Computed values

According to r2SCAN ΔSCF, a Ga atom (neighbours O at 1.86, 1.91, 1.93, 1.95 and 2.17 Å; nearest metal Ga at 2.76 Å) in amorphous InGaZnO4 (defect-free, quenched sample 8) (remark: not checked against measurements; a learned potential made the glass) has a Ga 2p core-level binding energy shift relative to the Ga average in the defect-free film of 0.27 eV.